Simulation summary

## Ge2SiN4 (I-42d), +2% uniaxial strain along [001], other dimensions held
DFT-r2SCAN results
median ħω of optical transitions: 9.134 eV
σ (uniaxial, tension positive): 6.636 GPa

## V2SnO6 (P-31m), spins alternating (0001) planes
DFT-HSE06 results
net magnetization: 0.00 μB/atom

## GdSH (P6̄m2)
MACE-MPA-0 (machine-learned potential) results
cell volume per atom: 15.7 Å³/atom

## Zr3Hf2TiGe2P (Ama2)
MACE-MPA-0 (machine-learned potential) results
polycrystalline shear modulus in the Voigt-Reuss-Hill approximation: 80.33 GPa
VRH-averaged elastic modulus E: 204.9 GPa
maximum phonon frequency at Γ (simulation cell): 343.7 cm-1
energy measured from that of the Amm2 ordering with an unlike-pair fraction of 67%: 7.287 meV atom⁻¹
VRH Poisson's ratio: 0.276
longitudinal wave velocity of the polycrystalline aggregate: 5.511 km s⁻¹

## AlGaP₂Te₄Se₄ (P1)
HISS results
average electron effective mass: 0.57 m_e

## CaPdAgSn₂ (F222), F222-ordered
DFT-r2SCAN results
N(E) within ~0.4 eV of EF: 0.429 states/eV per atom
configurational energy (I4̄m2 ordering taken as zero): -10.22 meV atom⁻¹

## Pd₂NiIn (P4/mmm), fixed Pd₂AuIn cell
MS1 results
N(E) within ~0.2 eV of EF: 0.737 states/eV per atom
Fermi velocity averaged over the Fermi surface: 2.738 10⁵ m/s
spin polarization P close to the Fermi level: -69.37 %
maximum atom-resolved spin moment: 0.881 μB

## WIrCu₄ (F4̄3m)
DFT-PBEsol results
cell volume per atom: 12.1 Å³/atom

## Au2Co2TeO6 (C2/m)
DFT-r2SCAN results
net magnetization: 0.55 μB/atom

## ScNb₄Fe₅ (P4/mmm), [100] axis strained uniaxially by +1.2%
SevenNet-l3i5 (machine-learned potential) results
cell volume per atom: 14.7 Å³/atom

## NaLa₂TaO₆ (P2₁/c)
HSE06+BSE results
remark: doubtful
EB of the lowest-lying direct exciton: 0.977 eV
photon energy of the first optically allowed exciton resonance: 5.068 eV
index of refraction n at a wavelength of 589 nm accounting for electron-hole attraction: 2.125

## Na₃MoO₄ (I4̄2m)
DFT-PBEsol results
density: 3.167 g/cc
average distance from each atom to its closest neighbor: 2.015 angstrom
unit-cell edge length a: 5.494 angstrom
c-axis lattice parameter: 7.952 angstrom
average distance from the Mo site to its 4 nearest neighbors: 1.830 angstrom